Within optB88-vdW, the (11-20) surface of theta-TaN (P-6m2) (4.4 Å film) is found to have a density of states within about 0.2 eV of the Fermi level of 1.111 states/eV per atom. Within HSEsol, a (110) slab of Cu1 In1 Mg1 Pt1 (F-43m) (film thickness 4.5 Å) is found to have a density of states within about 0.2 eV of the Fermi level of 0.430 states/eV per atom. Within optB88-vdW, a (100) slab of Ag1 Mg1 Zr1 (P4/nmm) (film thickness 11.5 Å) is found to have a density of states within about 0.2 eV of the Fermi level of 0.716 states/eV per atom. Within r2SCAN, a (10-10) slab of Ga3 Rh1 Y2 (P63/mmc) (film thickness 4.7 Å) is found to have a density of states within about 0.2 eV of the Fermi level of 0.826 states/eV per atom. A (11-20) slab of Ag1 Au3 Zn4 (R-3m) (film thickness 4.4 Å) was studied in HSE06, where its density of states within about 0.2 eV of the Fermi level equals 0.348 states/eV per atom. Within BEEF-vdW, Fe1 Pt2 V1 (Pmmn) (remark: doubtful) is found to have a density of states within about 0.2 eV of the Fermi level of 0.642 states/eV per atom, a spin polarisation near the Fermi level of -24.83 % and a largest spin moment on one atom of 2.686 μB. A (110) surface slab of In1 La1 (around 14 angstroms thick, outermost indium swapped out for silver) was studied in r2SCAN, where its density of states within about 0.2 eV of the Fermi level equals 0.624 states/eV per atom. Ag1 Mg1 Sr1 (P4/nmm) was studied in OFR2, where its density of states within about 0.2 eV of the Fermi level equals 0.679 states/eV per atom. Al4 Ni3 Ti1 (I4/mmm) was studied in HSEsol, where its density of states within about 0.2 eV of the Fermi level equals 0.325 states/eV per atom, its spin polarisation near the Fermi level equals -27.56 % and its largest spin moment on one atom equals 0.975 μB. Mo2ReS4Se2 (Cm) was studied in rev-vdW-DF2, where its density of states within about 0.2 eV of the Fermi level equals 0.588 states/eV per atom. Ba1 Ir1 Rh1 Si2 (I-4m2) was studied in r2SCAN, where its density of states within about 0.2 eV of the Fermi level equals 0.228 states/eV per atom. Within WC, a (110) slab of Ga1 Ni2 Si1 (P4/mmm) (film thickness 3.9 Å) is found to have a density of states within about 0.2 eV of the Fermi level of 0.412 states/eV per atom.